Computed values

crystal, symmetry, method, remark, magnetic moment [μB per atom]
NaTaW2N4, P63/mmc, DFT (r2SCAN), -, 0.0
cobalt gallium nitride CoGa₂N₃, P4̄m2, DFT (r2SCAN), -, 0.0
BaCo₂Al₉ intermetallic, P6/mmm, DFT (r2SCAN), -, 0.0
Li17MnTiTa17O36, Cm, HSEsol, the magnetic order is undecided, 0.1
La4CuAl3O12, R-3, DFT (r2SCAN), -, 0.0
Zr₂CS, R3̄m, DFT (r2SCAN), -, 0.0
KBaVO₃(SeO₃), Pbcm, DFT (r2SCAN), -, 0.0
Na2ZnGeTe4, I-4, DFT (r2SCAN), -, 0.0
K2BaO2, P-3m1, DFT (r2SCAN), -, 0.0
titanium tin molybdenum oxide TiSnMoO₇, P2₁/m, r2SCAN+rVV10, -, 0.0
Ca₂NBr, R3̄m, DFT (r2SCAN), -, 0.0
Mg₂Sb₄SiI₈, P3m1, r2SCAN+rVV10, -, 0.0
YAg6F12, R-3, DFT (r2SCAN), -, 0.2
lithium nickel tungsten oxide LiNi₃W₄O₁₆, P1̄, r2SCAN+U, -, 0.2
radium protactinium oxide Ra₂Pa₂O₇, Fd3̄m, DFT (r2SCAN), -, 0.0
Mg3CdTe3S, R3m, HSE06+D3, -, 0.0
Rh7Au5Be10, Amm2, DFT (r2SCAN), -, 0.0
Mg₂NiW₂TeO₁₂, P2/c, hybrid DFT (HSE06), -, 0.0
C₅₁O, R3, hybrid DFT (HSE06), -, 0.0
HfCu intermetallic, Cmcm, DFT (r2SCAN), -, 0.0
Zn₂Ge₂Te₅, P3̄m1, r2SCAN+rVV10, -, 0.0
BaSr₂Be₂O₃TeSe, R3, hybrid DFT (HSE06), -, 0.0
cesium zirconium telluride CsZr₃Te₂, P4/nmm, r2SCAN+rVV10, -, 0.0
TiPd₁₂ intermetallic, Im3̄, DFT (r2SCAN), -, 0.0